Simulation summary

Within r²SCAN, beryllium incorporated on the indium sublattice next to selenium incorporated on the phosphorus sublattice in zinc-blende indium monophosphide (charge state 0) (remark: such values missed their lab check, which had only other elements; one k-point can split like atoms by about 0.3 eV) is found to have an initial-state P 2p BE shift vs. the perfect crystal (avg. of 3 atoms, 2.8 Å from defect center) of -0.17 eV, an initial-state In 3d BE shift vs. the perfect crystal (avg. of 3 atoms, 3.4 Å from defect center) of 0.35 eV, an initial-state In 3d BE shift vs. the perfect crystal (avg. of 5 atoms, 4.2 Å from defect center) of -0.01 eV, an initial-state In 3d BE shift vs. the perfect crystal (avg. of 3 atoms, 5.0 Å from defect center) of -0.06 eV and an initial-state P 2p BE shift vs. the perfect crystal (avg. of 2 atoms, 5.4 Å from defect center) of 0.10 eV.